DFT results

We ran DFT (PBEsol) on the (100) surface of Hf2Zr3N5 (C2/m) (18.5 Å film) and found that its electronic DOS in a window of about ±0.2 eV centered on the Fermi energy is 0.350 states/eV per atom. We ran DFT (PBEsol) on the (110) Ca1 Li1 Mg2 surface (P4/mmm) (5.1 Å thick layer) (remark: doubtful) and found that its electronic DOS in a window of about ±0.2 eV centered on the Fermi energy is 0.727 states/eV per atom. We ran DFT (PBEsol) on Ag1 Cu1 Se3 Sn1 (Cm) (remark: doubtful) and found that its electronic DOS in a window of about ±0.2 eV centered on the Fermi energy is 0.092 states/eV per atom. When a thin (10$\bar{1}$0)-oriented layer of Hf (thickness ~11 Å, W replacing the outermost Hf atoms) is calculated with DFT (PBEsol), the electronic DOS in a window of about ±0.2 eV centered on the Fermi energy is 1.385 states/eV per atom. When the (001) Nb1 Zr1 surface (P2$_{1}$/m) (17.0 Å thick layer) is calculated with DFT (PBEsol), the electronic DOS in a window of about ±0.2 eV centered on the Fermi energy is 1.353 states/eV per atom. When a 2D slab of Ge2 Si1 (I4/mmm) (4 layers thick) is calculated with rev-vdW-DF2 (remark: doubtful: the k-mesh, or the interpolation on it, may be too coarse), the electronic DOS in a window of about ±0.2 eV centered on the Fermi energy is 0.418 states/eV per atom. When the (10$\bar{1}$0) Al6 Co2 Ni1 Ru3 surface (P$\bar{3}$m1) (10.7 Å thick layer) is calculated with DFT (PBEsol), the electronic DOS in a window of about ±0.2 eV centered on the Fermi energy is 0.591 states/eV per atom, the spin polarisation in the vicinity of the Fermi level is -24.82 % and the largest on-site spin moment is 0.984 Bohr magnetons. When a (010) film of HfTiSi2 (about 10 Å thick (on the ordered crystal's own axes)) is calculated with DFT (PBE), the electronic DOS in a window of about ±0.2 eV centered on the Fermi energy is 0.699 states/eV per atom. When the (10$\bar{1}$0) C8 Rb1 surface (P6/mmm) (8.5 Å thick layer) is calculated with DFT-LDA, the electronic DOS in a window of about ±0.2 eV centered on the Fermi energy is 0.546 states/eV per atom. We ran WC on L21 Co$_{2}$FeAl (remark: doubtful) and found that its electronic DOS in a window of about ±0.2 eV centered on the Fermi energy is 0.258 states/eV per atom and its spin polarisation in the vicinity of the Fermi level is 65.71 %. We ran DFT (PBEsol) on a thin (311)-oriented layer of Au (thickness ~12 Å, Co replacing the outermost Au atoms) and found that its electronic DOS in a window of about ±0.2 eV centered on the Fermi energy is 1.000 states/eV per atom, its spin polarisation in the vicinity of the Fermi level is -67.99 % and its largest on-site spin moment is 1.970 Bohr magnetons. We ran DFT (PBEsol) on the (0001) hexagonal close-packed La surface (14.9 Å thick layer) and found that its electronic DOS in a window of about ±0.2 eV centered on the Fermi energy is 2.443 states/eV per atom. We ran r2SCAN meta-GGA on the (010) surface of Fe3CoPtNi (Amm2) (3.7 Å film) and found that its electronic DOS in a window of about ±0.2 eV centered on the Fermi energy is 0.959 states/eV per atom, its spin polarisation in the vicinity of the Fermi level is -67.00 % and its largest on-site spin moment is 3.234 Bohr magnetons. When the (010) Al2 Ga2 Sr1 surface (Imm2) (4.5 Å thick layer) is calculated with DFT (PBE), the electronic DOS in a window of about ±0.2 eV centered on the Fermi energy is 0.577 states/eV per atom. When the (010) surface of Pt3Se4Te2 (C2/m) (5.8 Å film) is calculated with DFT-LDA, the electronic DOS in a window of about ±0.2 eV centered on the Fermi energy is 0.612 states/eV per atom. We ran DFT (PBE) on a thin (11$\bar{2}$0)-oriented layer of Co1 Pt1 (slab thickness ca. 8 Å, Miller indices {110} in the underlying cubic lattice, Ir substitution at the outermost Co positions) and found that its electronic DOS in a window of about ±0.2 eV centered on the Fermi energy is 1.288 states/eV per atom, its spin polarisation in the vicinity of the Fermi level is -42.61 % and its largest on-site spin moment is 1.991 Bohr magnetons.